{"formula": "reaction Ni(CH2CHCH2)(Cp)* → Ni(Cp)* + CH2CHCH2* on Ni/Si-terminated NiSi(010) (axes b < a < c)", "xc": "harmonic transition-state theory on RPBE//rev-vdW-DF2", "base-10 logarithm of the forward reaction rate constant in s⁻¹ at 200 °C": 12.3, "base-10 logarithm of the forward reaction rate constant in s⁻¹ at 300 °C": 12.3, "base-10 logarithm of the forward reaction rate constant in s⁻¹ at 400 °C": 12.4, "log10 of the backward rate constant in site⁻¹ s⁻¹ at 300 °C and unit coverages": -1.8, "log10 γ at 300 °C, γ = reaction probability per gas-surface collision": -1.6}
{"formula": "TaI5* → TaI4* + I* on Si-terminated TaSi2(10-12) with 6.5 I nm⁻² preadsorbed", "case": "cell cross-section 1.53 nm^2", "xc": "RPBE//rev-vdW-DF2", "remark": "the surface itself rearranges; an adsorbed state may be short-lived; it may split as it lands; the search may have missed a lower arrangement of the layer; the barrier may be too low, as DFT didn't follow the whole path; the reactant is unbound in this method, so this means little", "transition-state energy relative to the adsorbed reactant [eV]": 1.07}
{"formula": "the aqueous cleavage of the Si-O bond of Si(OH)3-OSi(OH)2F (a cluster model of SiO2) by HF", "case": "3 further explicit waters, etchant at 1 mol/L, associative path", "xc": "PBE0-D3(BJ)/SMD//B3LYP-D4", "remark": "this method missed its lab check", "relative Gibbs energy of the post-reaction complex (25 °C, separated reactants as zero) [kJ mol⁻¹]": 0.7}
{"formula": "bare θ-TaN(0001), ending in Ta", "case": "ordered monolayer of the phosphonic acid C18H39O3P (R-PO(OH)2 → RPO3H* + ½ H2, R = octadecyl)", "xc": "BEEF-vdW on rev-vdW-DF2 geometries", "remark": "this kind of calculation missed its lab check; at one density or more, a head's P has sunk onto the metal, so it's no plain phosphonate; at one density or more, a packing that reacted further is lower, so the layer may not last; at one density or more, a proton has passed between the heads, so the equation gives their average form", "molecular areal density of lowest energy per molecule (candidates 3.36, 3.84 and 4.48) [molecules/nm²]": 3.84}
{"formula": "an O vacancy in amorphous In-W oxide (In:W = 5:1)", "case": "mean over sites", "xc": "r2SCAN", "remark": "a learned potential made the glass; probably too shallow; leaves out levels buried in the valence band, so may be too shallow", "occupied Kohn–Sham defect level relative to the CBM, q = 0 [eV]": -1.02}
{"formula": "Ge(110), with one H on each top Ge atom", "case": "etch step (*Ge)(*GeH)2Ge• + COF2(g) → (*Ge)(*GeH)2GeF + COF(g) (the dangling bond taking F from COF2), 1.36 nm² cell", "xc": "transition-state theory on RPBE//r2SCAN+rVV10", "remark": "r2SCAN+rVV10 missed its lab check on barriers; semilocal DFT tends to lower or remove radicals' barriers", "log10 reaction rate (s⁻¹ per free site, from gas, 1 Torr, 25 °C)": -19.1, "log10 reaction rate (s⁻¹ per free site, from gas, 1 Torr, 250 °C)": -9.6, "log10 reaction rate (s⁻¹ per free site, from gas, 1 Torr, 600 °C)": -4.3}
{"formula": "InAlP2 (P-4m2) with S on 3.12% of the P sites (6.8×10²⁰ cm⁻³)", "case": "ordered alloy, periodic array of neutral dopants, at the undoped r2SCAN lattice, no spin-orbit coupling", "xc": "LAK on r2SCAN geometries", "remark": "the same calculation in HSE06 missed its lab check", "optical mass for the same number of electrons added to the frozen bands of the undoped host [m₀]": 0.462, "unscreened plasmon energy of the undoped host at matched electron density in the rigid-band approximation (RBA) [eV]": 1.43}
{"formula": "hydroxylated (001) surface of anatase TiO2, bearing 4.7 terminal OH groups per square nanometre", "case": "reaction OH* + MeOH → OMe* + H2O (surface group's replacement), periodic surface cell, 1.28 nm²", "xc": "transition-state theory on RPBE//r2SCAN+rVV10", "remark": "not checked against measurements", "base-10 logarithm of the per-site rate (s⁻¹, per free site) of barrier crossing from the gas at 1 Torr and 100 °C": -7.2, "base-10 logarithm of the per-site rate (s⁻¹, per free site) of barrier crossing from the gas at 1 Torr and 200 °C": -5.3, "base-10 logarithm of the per-site rate (s⁻¹, per free site) of barrier crossing from the gas at 1 Torr and 300 °C": -4.1, "base-10 logarithm of the per-site rate (s⁻¹, per free site) of barrier crossing from the gas at 1 Torr and 400 °C": -3.3, "log10 k (s⁻¹) for barrier crossing from the adsorbed state, 100 °C": 0.5, "log10 k (s⁻¹) for barrier crossing from the adsorbed state, 200 °C": 3.1}
{"formula": "fluorinated monoclinic HfO2(001), with 7.6 bridging F per nm², then modified (O replaced by 2 F: 0.9 per nm²)", "case": "recoil ejection of HfF3 from the surface, kick along the outward normal to the group HfF3 as a whole with ligands that it shared with its neighbours, which has 4 Hf-O and 3 F-Hf bonds to the surface and whose Hf lies 2.30 Å below the highest atom, 1.06 nm² cell at 0 K", "xc": "r2SCAN+rVV10 on r2SCAN geometries", "remark": "not checked against measurements", "unrelaxed binding energy of HfF3 (cost of removal as a neutral unit, all atoms fixed) [eV]": 16.56}
{"formula": "Dy2O3", "sg": "Ia-3", "case": "Pt interstitial", "xc": "r2SCAN with HSE06 band edges", "remark": "a lower state may be missing", "zero-phonon line (ZPL) for electron capture at q = +2 [eV]": 2.77, "E_rel (e⁻ capture at q = +2) [eV]": 1.66, "emission bandwidth at 300 K for electron capture by a center of charge +2 [eV]": 0.81}
{"formula": "W(110)/a-HfO2/W(110) (+6.2 O/nm²)", "case": "O atom (bonded to 4 Hf at 2.11 to 2.32 Å; 2.5 Å from the defect's centre; 3.5 Å into the amorphous HfO2 from the electrode's outer plane) at H on O's site (1.3 Å outside the electrode's outer plane) in a stack", "xc": "PBEsol ΔSCF on r2SCAN geometries", "remark": "atoms' shifts narrowly missed their lab check; one small model of the interface; the stack has a lower, rebuilt form; the oxide's binding energies are probably too high", "O 1s XPS peak position in binding energy (E_F = 0, calibrated to one measured peak) [eV]": 531.35}
{"formula": "saddle point of the gas-phase Rh(CH2CHCH2)(CO)2 + CH3C(O)OH → Rh(CH3C(O)O)(CO)2 + CH3CHCH2 protolysis step", "case": "along the singlet reaction coordinate", "xc": "ωB97X-D3(BJ)", "H···C separation in the nascent bond [Å]": 1.44, "MBO(H···C) for the bond being formed": 0.49}
{"formula": "bare tetragonal SrTiO3(001), SrO-ended", "case": "ordered monolayer of the amine C4H11N (R-NH2 → RNH2*, R = butyl), 3.3 molecules per nm², 1 per cell", "xc": "rev-vdW-DF2", "remark": "not checked against measurements", "energy change per molecule on reaction of the gas with the uncoated surface (negative if energy is released) [eV]": -1.02, "energy change per unit area on reaction of the gas with the uncoated surface (negative if energy is released) [eV/nm²]": -3.4}
{"formula": "amorphous mixed oxide of indium, gallium and zinc in the atomic proportions 5:1:6", "case": "O atom (bonded to 3 In and 1 Zn; 2.44 Å from the defect) at an O vacancy (charge 0; the missing O was bonded to 3 In and 1 Zn; nearest metals Zn at 1.6 Å, In at 2.1 Å, In at 2.3 Å, In at 2.8 Å and In at 2.9 Å)", "xc": "r2SCAN", "remark": "not checked against measurements; a learned potential made the glass; with the core hole its sign may differ", "O 1s binding energy shift in the initial-state approximation, relative to the O mean in the pristine film [eV]": 0.28, "O 1s binding energy shift without final-state effects, relative to the same atom in the absence of the defect [eV]": 0.26}
{"formula": "8-formula-unit CaTiO3 perovskite supercell with 2 Na substituted for Ca and 2 Ta for Ti", "case": "single SQS cell clamped at its stress-free shape and volume, P1 space group, pseudocubic setting with a ≤ b ≤ c, one domain, T = 0 K", "xc": "LDA", "remark": "the same calculation in r2SCAN+rVV10 missed its lab check; the perovskite cell's tilts and polarity may come from its cation order; the cell is polar, so this may be a frozen ferroelectric's response; r2SCAN+rVV10 overestimates undoped CaTiO3's permittivity", "minimum eigenvalue of the total (electronic + ionic) dielectric tensor": 59.4, "middle eigenvalue of the static dielectric tensor": 113, "maximum static dielectric eigenvalue ε_max": 161}
{"formula": "amorphous oxide of In and Zn in the atomic ratio 1:1", "case": "36 Zn atoms, undefected host, quenched structure no. 5", "xc": "r2SCAN", "remark": "not checked against measurements; a learned potential made the glass", "average initial-state chemical shift in Zn 1s binding energy for the 29 sites that are 4-fold coordinated by oxygen, referenced to the mean over all zinc sites [eV]": 0.00, "average initial-state chemical shift in Zn 1s binding energy for the 6 sites that are 5-fold coordinated by oxygen, referenced to the mean over all zinc sites [eV]": -0.08}
{"formula": "gas-phase dissociative electron attachment e⁻ + MoO2(NH2)(iPr-amd) → MoO(NH2)(iPr-amd)⁻ + O", "case": "iPr-amd: N,N'-diisopropylacetamidinato", "xc": "r2SCAN-D4//ωB97X-D3(BJ)", "remark": "not checked against measurements", "thermodynamic threshold (T = 0 K) [eV]": 5.95}
{"formula": "H-terminated Si(111) (one H per surface Si) after addition of 3.5 HCl per nm²", "case": "recoil ejection of Cl from the surface, momentum imparted along the outward normal to the topmost atom, Cl, held to the surface by 1 Cl-Si bond, 1.15 nm² surface cell at 0 K", "xc": "r2SCAN molecular dynamics", "remark": "this method missed its lab check on differences between elements' cohesive energies", "recoil threshold E_th, Cl removed as Cl3Si [eV]": 4.07}
{"formula": "the reaction cyclo[CCH2CHCHCCHCHCH]* + O* → cyclo[CCHCHCHCCHCHCH]* + OH* on Rh(100)", "xc": "harmonic transition-state theory on optB88-vdW//rev-vdW-DF2", "remark": "the same calculation in rev-vdW-DF2 missed its lab check on barriers", "log10 of the forward rate coefficient in s⁻¹ per surface site at 200 °C, for unit coverages of the reactants": 4.4, "log10 of the forward rate coefficient in s⁻¹ per surface site at 300 °C, for unit coverages of the reactants": 5.9, "log10 of the forward rate coefficient in s⁻¹ per surface site at 400 °C, for unit coverages of the reactants": 7.0, "log10 of the backward rate constant in site⁻¹ s⁻¹ at 300 °C and unit coverages": 4.8}
{"formula": "the reaction Co(CH3CH(CH2)NC(CH3)NCH(CH3)CH3)* → Co* + CH3CH(CH2)NC(CH3)NCH(CH3)CH3* on Co/Si-terminated CoSi(100) precovered with 15.4 Si per nm²", "case": "1.56 nm² cell", "xc": "harmonic transition-state theory on RPBE//rev-vdW-DF2", "remark": "the surface itself rearranges; the layer rearranges into a lower form than its reference; an adsorbed state may be short-lived; the layer is metastable", "log10 of the backward rate constant in site⁻¹ s⁻¹ at 300 °C and unit coverages": -2.8}
{"formula": "α-cristobalite SiO2(101) slab bearing 4.9 single silanols (≡Si-OH) per square nanometer of surface", "case": "band of the O-H stretch of hydrogen-bonded OH bonded to Si (one mode per cell) at the reacting site after the step O-HfCl3* + O → O-HfOCl2* + Cl (earlier: HfCl4 binds at O-H and loses Cl as HCl), supercell cross-section 1.6 nm²", "xc": "rev-vdW-DF2", "remark": "the product may have lower forms", "mean internuclear distance r of the bonds taking part in the stretch [Å]": 0.999}
{"formula": "gas-phase ion-pair formation e⁻ + CoCp(CO)(OH2) → CoCp(OH2)⁻ (rearranged) + CO⁺ + e⁻", "xc": "PBE0-D3(BJ)//ωB97X-D3(BJ)", "remark": "not checked against measurements; a ground state's spin is unsure", "thermodynamic threshold (T = 0 K) [eV]": 14.26}
{"formula": "amorphous oxide of In and Ga in the atomic ratio 1:2", "case": "Ga atom (neighbours O at 1.83, 1.84 and 1.87 Å; H at 1.62 Å; nearest metal Ga at 3.00 Å; 1.44 Å from the defect) at an O vacancy holding one H (charge -1; as H on metal; the missing O was bonded to 1 In and 3 Ga; nearest metals Ga at 1.4 Å, Ga at 2.0 Å, Ga at 2.3 Å, In at 3.1 Å and Ga at 3.3 Å)", "xc": "LAK on r2SCAN geometries", "remark": "such values missed their lab check; a learned potential made the glass; metals trap two of the electrons, and in HSE06 such forms are almost never as stable as charge +1", "quadrupole interaction constant C_Q of the ⁷¹Ga nucleus [MHz]": -20.4, "asymmetry η_Q of the quadrupole coupling tensor": 0.65}
{"formula": "the gas-phase addition Ta((CH3)3CN)(N(CH3)2)3 + SiH2Cl2 → Ta(SiH2ClNC(CH3)3)(N(CH3)2)3Cl", "xc": "PW6B95-D3(BJ)//ωB97X-D3(BJ)", "remark": "not checked against measurements", "Δ_rH(298 K) [kJ mol⁻¹]": -114.6}
{"formula": "reaction Co(tmeda)Cl2* → Co(tmeda)Cl* + Cl* on Si-terminated CoSi2(111) precovered with 6.1 Co per nm²", "case": "1.49 nm² cell, tmeda: tetramethylethylenediamine", "xc": "harmonic transition-state theory on RPBE//rev-vdW-DF2", "remark": "an adsorbed state may be short-lived; the saddle has no imaginary mode on a rigid slab; may be too fast, as any rise to the separated fragments isn't counted", "base-10 logarithm of the forward reaction rate constant in s⁻¹ at 200 °C": 12.4, "base-10 logarithm of the forward reaction rate constant in s⁻¹ at 300 °C": 12.4, "base-10 logarithm of the forward reaction rate constant in s⁻¹ at 400 °C": 12.4}
{"formula": "atomic silicon adsorbed as a layer on Ir(100)", "case": "cell cross-section 1.19 nm^2", "xc": "rev-vdW-DF2", "remark": "lies above a mixture of thinner and denser layers in rev-vdW-DF2", "mean reaction energy per adsorbate for forming the adlayer from SiH4(g) and H2(g), at 8.4 nm⁻² [eV]": -1.91}
{"formula": "an extra La atom in porous organosilicate glass (SiCOH) with two methyl groups to three Si", "case": "mean over cells' lowest sites", "xc": "r2SCAN+rVV10 on r2SCAN geometries", "remark": "not checked against measurements; the glass is a bond-switching model", "ε(+/2+) − E_v [eV]": 1.62, "ε(0/+) − E_v [eV]": 4.86}
{"formula": "one adsorbed antimony atom at a step with a triangular microfacet (B type) on the (111) surface of aluminum", "xc": "RPBE", "remark": "not checked against measurements", "E_ads at the step foot (vs. free atom, negative = bound) [eV]": -2.990}
{"formula": "cleavage of the Si–N bond of the Si(NH2)2-NH unit of cyclic Si(NH2)2NH(SiH2NH)3, a cluster model of Si3N4, by F⁻ in aqueous solution", "case": "associative pathway, 3 additional explicit waters, etchant concentration 1 mol/L", "xc": "LC-ωPBE-D3(BJ)/SMD//B3LYP-D4", "remark": "this method missed its lab check", "free energy of the pre-reaction complex with respect to the isolated reactants at 25 °C [kJ mol⁻¹]": 25.5, "relative Gibbs energy of TS1 (Si-F formation, 25 °C, separated reactants taken as zero) [kJ mol⁻¹]": 76.4, "Gibbs energy change from the separated reactants to the first intermediate (adduct) at 25 °C [kJ mol⁻¹]": 43.4, "ΔG of TS2 vs. separated reactants (H transfer, 25 °C) [kJ mol⁻¹]": 92.2, "Gibbs free energy of the second intermediate (adduct) relative to the separated reactants at 25 °C [kJ mol⁻¹]": 86.7, "Gibbs free energy of the third intermediate (adduct) relative to the separated reactants at 25 °C [kJ mol⁻¹]": 87.0}
{"formula": "an O vacancy with added Cl near the interface of orthorhombic Hf0.5Zr0.5O2(100) on amorphous Al2O3", "case": "0.0 Å into the amorphous Al2O3 from interface 1", "xc": "TASK", "remark": "one site in one model; shallow levels aren't counted", "stable charge state with the Fermi level at the VBM of orthorhombic Hf0.5Zr0.5O2 [e]": 2, "favoured charge state with the Fermi level at the conduction band edge of orthorhombic Hf0.5Zr0.5O2 [e]": -2}
{"formula": "subsurface nitrogen occupying an interstitial position in Si-terminated tetragonal WSi2(112)", "case": "1.2 N/nm², most stable site at depth ≤ 2.15 Å", "xc": "rev-vdW-DF2", "d_min(N–W) [Å]": 2.27}
{"formula": "AlN", "case": "vacancy–Ga defect pair (Vac_Al–Ga_Al), charge 0, spin 3/2, about Cs symmetry, nucleus: Al with 4 N at 1.86 to 1.89 Å, 1.86 Å from the atom with the most spin, mean of 2 alike, the lower in isotropic coupling's size of 2 such", "xc": "DD-PBE0 on HSE06 geometries", "aluminum-27 nuclear quadrupole coupling eQV_zz/h [MHz]": -2.74, "Voronoi spin population of the atom [electrons]": 0.000}